Calculated properties

According to r²SCAN+rVV10, Se on S's site beside a vacancy of S across the layer in free-standing monolayer 2H-MoS₂ (remark: a lower bound, as the guest's own compounds aren't counted; not checked against measurements) has a formation energy when neutral (Mo-rich, with Se from solid Se) of 0.63 eV and a formation energy when neutral (S-rich, with Se from solid Se) of 3.41 eV.
At the HSE06 level, a pair made of a substitutional Sn atom and interstitial Cu in elemental silicon (charge 0, spin 1/2, about C2v symmetry, nucleus: Si with 4 Si at 2.36 to 2.38 Å and 1 Cu at 2.77 Å, 2.77 Å from the atom with the most spin) (remark: probably depends on the cell's size) shows a net spin on the atom (in its Voronoi cell) of 0.013 electrons, a net s spin on the atom (in its PAW sphere) of 0.003 electrons, a net p spin on the atom (in its PAW sphere) of -0.001 electrons and a net d spin on the atom (in its PAW sphere) of 0.002 electrons.
According to r2SCAN, Ta migration by the interstitial mechanism in theta-Al2O3 (space group C2/m) (path: the lowest for long-range travel along one line, charge +2) (remark: a rival form or path lies close; the supercell may bias an open shell's anisotropy; not checked against measurements) has a migration barrier at a hydrostatic volume change of -1.5% of 1.672 eV, a migration barrier at a hydrostatic volume change of +1.5% of 1.661 eV, a migration barrier at +2% biaxial strain in the (001) plane of 1.703 eV, a migration barrier at -1% strain under uniaxial stress along [100] of 1.723 eV and a migration barrier at +1% strain under uniaxial stress along [100] of 1.616 eV.
According to HSE06 at r²SCAN's lattice, a pair made of a P substitutional on Te and a P substitutional on Te in cadmium(II) telluride (charge +1, C2v symmetry, local vibrational mode: the highest of 5, shared by the defect's P and P) has a harmonic wavenumber (64-site cell, one k-point) of 484 cm-1.